PBEsol gives NaHg3 (Pm-3m) (on the lattice of NaPb3) (remark: doubtful) an avg. Fermi velocity v_F of 8.291 10⁵ m/s. PBEsol gives the Nb-Ta-Co compound NbTaCo2 (P4/mmm, No. 123) an avg. Fermi velocity v_F of 2.492 10⁵ m/s and a highest spin magnetic moment among all atomic sites of 1.316 μ_B. PBE predicts that NbN (Fm-3m) has an avg. Fermi velocity v_F of 8.644 10⁵ m/s. AM05 gives TaCrCN (R3m) an avg. Fermi velocity v_F of 3.365 10⁵ m/s and a highest spin magnetic moment among all atomic sites of 1.960 μ_B. rev-vdW-DF2 gives NiBNP (P-6m2, No. 187) (-1.2% biaxial strain in the (0001) plane) (remark: doubtful) an avg. Fermi velocity v_F of 2.892 10⁵ m/s. PBE+D4 gives the Cs-K compound CsK3 (Fm-3m, No. 225) (remark: doubtful) an avg. Fermi velocity v_F of 5.201 10⁵ m/s. r2SCAN+SOC predicts that nickel selenide (P42/mmc, No. 131) has an avg. Fermi velocity v_F of 1.567 10⁵ m/s. PBEsol predicts that cadmium cobalt oxide (CdCoO2) (R-3m, No. 166) (+1.2% biaxial strain in the (0001) plane) has an avg. Fermi velocity v_F of 0.857 10⁵ m/s, a spin polarization around the Fermi energy of -98.37 % and a highest spin magnetic moment among all atomic sites of 2.527 μ_B. LDA gives the Pt-Ni-Cu compound PtNiCu2 (R-3m, No. 166) an avg. Fermi velocity v_F of 4.334 10⁵ m/s. WC predicts that mercury (P6/mmm, No. 191) (-0.8% uniaxial strain along [0001]) has an avg. Fermi velocity v_F of 10.60 10⁵ m/s. PBEsol predicts that the Fe-Pt-Ni compound FePt2Ni (P4/mmm, No. 123) has an avg. Fermi velocity v_F of 3.488 10⁵ m/s, a spin polarization around the Fermi energy of -53.64 % and a highest spin magnetic moment among all atomic sites of 3.100 μ_B. PBE predicts that L12 InAg3 has an avg. Fermi velocity v_F of 11.80 10⁵ m/s. WC gives L11 CuNi (R-3m, No. 166) an avg. Fermi velocity v_F of 3.526 10⁵ m/s. PBE gives B2 TiCu (Pm-3m) an avg. Fermi velocity v_F of 2.997 10⁵ m/s, a highest spin magnetic moment among all atomic sites of 0.614 μ_B and a ΔE relative to C2/m of -94.21 meV atom⁻¹. PBE predicts that LiIr (P-6m2) (+6.75% shear strain between [0001] and [11-20]) (remark: doubtful) has an avg. Fermi velocity v_F of 4.811 10⁵ m/s. r²SCAN gives L12 Pd3Ti an avg. Fermi velocity v_F of 2.738 10⁵ m/s. TPSS gives Al2AsSb (P4/mmm) (at 2 GPa) (remark: doubtful) an avg. Fermi velocity v_F of 6.186 10⁵ m/s. PBEsol+D4 predicts that gold thallium telluride (AuTlTe2) (I-4m2, No. 119) (-2.25% biaxial strain in the (001) plane) has an avg. Fermi velocity v_F of 6.878 10⁵ m/s, a strain energy of 4.023 meV atom⁻¹ and a direction-averaged in-plane stress σ_ip (positive for tension) of -0.861 GPa. LDA predicts that Ag2Hg (P-6m2) (remark: doubtful) has an avg. Fermi velocity v_F of 12.09 10⁵ m/s. LDA predicts that zirconium monosilicide (F-43m, No. 216) (at 12 GPa) has an avg. Fermi velocity v_F of 2.756 10⁵ m/s. PBEsol predicts that awaruite (FeNi3) (remark: doubtful) has an avg. Fermi velocity v_F of 3.356 10⁵ m/s. RPBE predicts that the Ti-Pt-Co compound Ti2PtCo (P4/mmm, No. 123) (remark: doubtful) has an avg. Fermi velocity v_F of 2.865 10⁵ m/s. r²SCAN gives L12 Ni3Ge (Pm-3m) an avg. Fermi velocity v_F of 1.672 10⁵ m/s, an arithmetic mean of the Voigt and Reuss shear moduli of 95.76 GPa, a VRH-averaged elastic modulus E of 250.0 GPa, an elastic tensor component C11 of 307.8 GPa, an elastic tensor component C12 of 166.9 GPa and an elastic tensor component C44 of 117.6 GPa. Experimentally, it has a C11 of 263 GPa (L12), a C12 of 143 GPa (L12) and a C44 of 103 GPa (L12). RPBE gives 4H-gold (+0.75% uniaxial strain along [0001]) an avg. Fermi velocity v_F of 13.41 10⁵ m/s. LDA predicts that bismuth monoselenide (P63mc, No. 186) (remark: doubtful) has an avg. Fermi velocity v_F of 4.539 10⁵ m/s. r2SCAN+rVV10 gives 1T-platinum ditelluride (remark: doubtful) an avg. Fermi velocity v_F of 5.269 10⁵ m/s. PBEsol+D3 gives indium antimonide (Pmmn, No. 59) (-2.25% uniaxial strain along [100]) (remark: doubtful) an avg. Fermi velocity v_F of 10.21 10⁵ m/s. LDA gives Ni2SeS (P-6m2, No. 187) (+1.8% shear strain between [1-100] and [0001]) an avg. Fermi velocity v_F of 3.925 10⁵ m/s, a strain energy of 0.048 meV atom⁻¹ and a shearing stress (τ) of 0.093 GPa. PBEsol predicts that the Au-Cu compound Au3Cu (Pm-3m, No. 221) (-1% uniaxial strain along [001]) has an avg. Fermi velocity v_F of 8.251 10⁵ m/s, a strain energy of 0.254 meV atom⁻¹ and a uniaxial stress σ (positive in tension) of -0.597 GPa. PBE gives CsCl-type CoSi (Pm-3m) (remark: doubtful) an avg. Fermi velocity v_F of 2.523 10⁵ m/s. LDA predicts that hafnium titanium germanide (HfTiGe2) (Cmmm, No. 65) (remark: doubtful) has an avg. Fermi velocity v_F of 3.935 10⁵ m/s. rev-vdW-DF2 predicts that B2 AlSc (Pm-3m, No. 221) (on the lattice of ScPt) (remark: doubtful) has an avg. Fermi velocity v_F of 4.543 10⁵ m/s.